Calculated properties

| compound | case | functional | remark | 33 component of the piezoelectric stress tensor e [C/m²] | 31 component of the piezoelectric stress tensor e [C/m²] | 32 component of the piezoelectric stress tensor e [C/m²] | 15 component of the piezoelectric stress tensor e [C/m²] | 24 component of the piezoelectric stress tensor e [C/m²] |
|---|---|---|---|---|---|---|---|---|
| polar orthorhombic (Pca21) Hf0.5Zr0.5O2 with Ca on 3.12% of the cation sites and compensating vacancies on 1.56% of the O sites | (111) film at -1% biaxial strain, one quasi-random Zr16Hf15CaO63 cell, single domain, axis 1 the long one and 3 along the polarization as counted from fluorite | GGA-PBEsol | not checked against measurements | -1.46 | -1.05 | -1.56 | -0.14 | 0.70 |